* YSH (P-6m2): DFT (PBEsol) volume 15 Å³/atom
* Na5CuO2Te (P4/mmm): r2SCAN meta-GGA volume 20 Å³/atom
* In3AlSb4 (R3m): PET-MAD-S 1.6 (machine-learned potential) volume 34 Å³/atom
* Se1 Te1 Zn2 (P$\bar{4}$m2): r2SCAN meta-GGA energy relative to the P3m1 structure -10.84 meV/atom